Within BEEF-vdW, a (1 1 0) slab of Al2CuRu (No. 225) (film thickness 10.5 Å) is found to have a computed bandgap of 0.00 eV.